We ran r2SCAN+rVV10 on the C₆H₈Ag₂N₄O₆S (111̄) surface (P1̄) (terminated by H (out of HO₂), with CNO, 2 H, 2 O (out of HO₂) and AgH beneath, from the bulk band edges) and found that its electron affinity is 4.5 eV.
We ran HSE06 hybrid DFT on the Sb₃AsTe₆ (001) surface (P2₁/m) (Te-terminated, with Sb, Te and Sb beneath, from the bulk band edges) and found that its electron affinity is 4.4 eV.
We ran HSE06 hybrid DFT on the (010) surface of Ba2Ge2Te5 (Pna21) (ending in Te over Ge, Te, Ba, Ba and Te, from the bulk band edges) and found that its electron affinity is 3.7 eV.
When the half-Heusler TiIrSb (100) surface (TiSb-terminated, with Ir beneath, from the bulk band edges) is calculated with r2SCAN meta-GGA, the electron affinity is 3.2 eV.
We ran r2SCAN+rVV10 on the Cs₃NaPt₂(CN)₈·3H₂O (010) surface (C2/c) (terminated by Cs (out of CsH₂), with Pt₂C₈N₆, 2 N, 2 H (out of CsH₂) and 4 H beneath, from the bulk band edges) and found that its electron affinity is 3.6 eV.
When the Ba₃Ti₂O₇ (100) surface (I4/mmm) (Ba₃Ti₂O₇-terminated, with Ba₃Ti₂O₇ beneath, from the bulk band edges) is calculated with r2SCAN meta-GGA, the electron affinity is 2.3 eV.
When the SrZnNiF₆ (101̄1) surface (P3̄1c) (F-terminated, with SrF (out of SrF₂) and Zn beneath, from the bulk band edges) is calculated with HSE06 hybrid DFT, the electron affinity is 1.6 eV.
When the Pt₃V₂S₈ (010) surface (Pbam) (S-terminated, with Pt and S beneath, from the bulk band edges) is calculated with HSE06 hybrid DFT, the electron affinity is 5.0 eV.